First-principles data

Compound  Symmetry  System  Method  Remark  E$_{form}$ [eV]
monoclinic Co$_{13}$Pd  #8  neutral Co monovacancy (site 1 of 13), 42-atom host supercell, Pd-rich regime  MACE-MPA-0 (machine-learned potential)  -  1.8
orthorhombic Tl$_{2}$PdClBr$_{3}$  #38  neutral Br monovacancy (site 2 of 2), pure-element reservoirs, 28-atom supercell  DFT-HSE06  doubtful: it includes the strain energy of another functional's geometry  1.7
tetragonal Fe$_{4}$CoPd$_{2}$Ni  #123  neutral Ni monovacancy, pure-element reservoirs, 32-atom supercell  DFT-PBEsol  -  2.0
monoclinic PdZrMoSe$_{6}$  #8  neutral Pd interstitial, pure-element reservoirs, 27-atom supercell  DFT-HSE06  doubtful: it includes the strain energy of another functional's geometry  -0.3